BLYP gives Zn substituting for Fe in FeN2 [Pnnm] (1 in 8) a density of states within about 0.4 eV of the Fermi energy of 0.773 states/eV per atom.